Calculated properties

wurtzite GaN (P63mc), Al on Ga's site next to a vacancy of Ga, charge -3, C1 symmetry, local vibrational mode: the highest of 5 found about its light atoms, mainly a stretch of N-Al
functional: r2SCAN
fraction of the mode's kinetic energy on one N atom 1.79 Å from the defect Al atom: 0.74
fractional contribution of the defect's aluminum atom to the kinetic energy of the mode: 0.19